{"compound": "Hf3Pt2NiAl3", "space_group": "P-62m", "method": "PET-OMat-S (machine-learned potential)", "bulk modulus [GPa]": 151}
{"compound": "(010) ordered Cd0.4Zn0.6S surface", "space_group": "No. 8", "system": "d_slab = 5.8 Å", "method": "r2SCAN+D3(BJ)", "computed bandgap [eV]": 2.54}
{"compound": "Sn3Ge5Se5Te3", "space_group": "No. 6", "system": "neutral missing Ge atom (site 2 of 5), 32-atom simulation cell", "method": "LDA", "computed energy gap between occupied and unoccupied states [eV]": 0.000}
{"compound": "(10-11) Ta5Ni8 surface", "space_group": "No. 166", "system": "d_slab = 8.1 Å", "method": "optB88-vdW", "remark": "doubtful: it includes the strain energy of another functional's geometry", "specific surface energy [J m-2]": 2.87}
{"compound": "GaTe", "space_group": "R-3m", "measured": "GaTe (C2/m): band gap 1.69 eV (298 K)", "method": "HISS", "computed bandgap [eV]": 1.08}
{"compound": "Ru5AuGa6", "space_group": "No. 71", "method": "rev-vdW-DF2", "N(E) within ~0.4 eV of E_F [states/eV per atom]": 0.490}
{"compound": "(11-20) BaPdNiGa surface", "space_group": "No. 160", "system": "d_slab = 8.6 Å", "method": "PBEsol", "N(E) within ~0.2 eV of E_F [states/eV per atom]": 0.562}
{"compound": "ordered Ta0.5Nb0.5", "space_group": "No. 166", "method": "optB88-vdW", "mean atomic volume [A^3/atom]": 18.8}
{"compound": "YZrN2", "space_group": "No. 123", "system": "neutral missing Y atom, supercell size: 32 atoms, reference: pure elements", "method": "LDA", "defect formation energy [eV]": 5.39}
{"compound": "B3NPAs", "space_group": "No. 8", "method": "HISS", "N(E) within ~0.4 eV of E_F [states/eV per atom]": 0.026}
{"compound": "(110) Mo3Cr surface", "space_group": "No. 123", "system": "d_slab = 8.7 Å", "method": "HSE06", "computed bandgap [eV]": 0.00}
{"compound": "Y2AuZn", "space_group": "Fm-3m", "system": "neutral Au-on-Zn antisite, 32-atom cell", "method": "r2SCAN", "N(E) within ~0.4 eV of E_F [states/eV per atom]": 0.611}
{"compound": "(10-10) Hf2Ni4ZnIn surface", "space_group": "No. 164", "system": "d_slab = 7.2 Å", "method": "HSE06", "remark": "doubtful: it includes the strain energy of another functional's geometry", "specific surface energy [J m-2]": 2.15}
{"compound": "Cd7BiSe8", "space_group": "P-4m2", "system": "far pair", "method": "SG4", "remark": "doubtful: it includes the strain energy of another functional's geometry", "binding energy E_b of the defect pair (negative for attraction) [eV]": 0.162}
{"compound": "(110) AlBiS2 surface", "space_group": "No. 13", "system": "d_slab = 9.6 Å", "method": "PBEsol", "E_vac − E_CBM [eV]": 4.87}
{"compound": "Ti4Pd4Au3", "space_group": "I4/mmm", "system": "(001) surface, 15.7 Å film", "method": "r2SCAN", "workfunction [eV]": 4.87}
{"compound": "FePd2Cu", "system": "thin film exposing the (100) face, ~8 Å slab cut parallel to the {110} planes of the tetragonal parent structure", "method": "LDA", "workfunction [eV]": 4.89}
{"compound": "Mn2AlSi", "space_group": "No. 139", "method": "PBEsol", "elastic stiffness c12 [GPa]": 187.4, "elastic stiffness c13 [GPa]": 132.6, "elastic stiffness c33 [GPa]": 193.5, "elastic stiffness c44 [GPa]": 125.9, "largest local spin magnetic moment μ_spin [μB]": 1.988, "VRH Poisson's ratio": 0.286}
{"compound": "MnFeAs", "space_group": "F-43m", "method": "PBEsol", "Debye temperature from elastic wave velocities [K]": 431.7}
{"compound": "CuBiO2", "space_group": "C2/m", "system": "(010) surface, 7.2 Å film", "method": "r2SCAN+D3(BJ)", "specific surface energy [J m-2]": 0.43}
{"compound": "Co6SiGe2", "space_group": "No. 189", "system": "Al dopant on a Ge site, sublattice concentration 1/6", "method": "HSE06", "remark": "doubtful: the cells may be in different spin or electronic states, so their differences needn't come from the stated change", "N(E) within ~0.4 eV of E_F [states/eV per atom]": 0.119, "spin polarization near E_F [%]": 62.16, "cell spin magnetic moment [μB]": 25, "largest local spin magnetic moment μ_spin [μB]": 1.694}
{"compound": "Y3RuO7", "space_group": "No. 20", "system": "Lu dopant on an Y site (6-fold site), sublattice concentration 1/12", "method": "MACE-MPA-0 (machine-learned potential)", "remark": "not the ground state", "substitutional energy [eV]": -0.13}
{"compound": "Sc3In3Ga2N8", "space_group": "No. 8", "system": "neutral In-on-Ga antisite (6-fold site), 48-atom simulation cell", "method": "DD-RSH-CAM", "computed maximum gap around the Fermi energy [eV]": 2.388, "computed energy gap between occupied and unoccupied states [eV]": 2.388}
{"compound": "Hf5C4N", "system": "thin film exposing the (100) face, approximately 11 Å thick, {310} in cubic notation, with boron replacing the outermost carbon", "method": "PBEsol", "computed bandgap [eV]": 0.00}
{"compound": "Zn2SiO4-V", "system": "In dopant on a Si site, sublattice concentration 1/4", "method": "r2SCAN", "cell spin magnetic moment [μB]": 1, "largest local spin magnetic moment μ_spin [μB]": 0.207}
{"compound": "ordered InSe0.75S0.25", "space_group": "No. 25", "system": "Sn dopant on an In site (site 4 of 4), sublattice concentration 1/16", "method": "HSE06+D3(BJ)", "remark": "doubtful: a missing or small moment may come from starting with too little spin, or none", "cell spin magnetic moment [μB]": 0.000, "largest local spin magnetic moment μ_spin [μB]": 0.000}
{"compound": "(110) Ti2Rh surface", "space_group": "No. 139", "system": "d_slab = 4.3 Å", "method": "PBEsol", "workfunction [eV]": 4.22}
{"compound": "L12 NbRu3", "system": "Ir dopant on a Ru site, sublattice concentration 1/24", "method": "HSE06", "N(E) within ~0.4 eV of E_F [states/eV per atom]": 0.824}
{"compound": "(001) Mg4In4Sn surface", "space_group": "No. 139", "system": "d_slab = 6.6 Å", "method": "r2SCAN", "remark": "doubtful", "N(E) within ~0.2 eV of E_F [states/eV per atom]": 0.483}
{"compound": "Zr4CoPd", "space_group": "No. 124", "system": "neutral Co-on-Pd antisite, 24-atom simulation cell", "method": "optPBE-vdW", "N(E) within ~0.4 eV of E_F [states/eV per atom]": 1.232}
{"compound": "Nb5Ga2Sb", "space_group": "No. 140", "system": "neutral missing Sb atom, 32-atom simulation cell", "method": "r2SCAN", "N(E) within ~0.4 eV of E_F [states/eV per atom]": 0.547}
{"compound": "Mg4RhNi", "space_group": "I422", "method": "PBEsol", "polycrystalline shear modulus in the Voigt-Reuss-Hill approximation [GPa]": 31.00, "Young's modulus (Voigt–Reuss–Hill average) [GPa]": 80.71, "elastic stiffness c11 [GPa]": 96.59, "elastic stiffness c12 [GPa]": 68.28, "elastic stiffness c13 [GPa]": 40.21, "elastic stiffness c33 [GPa]": 120.0}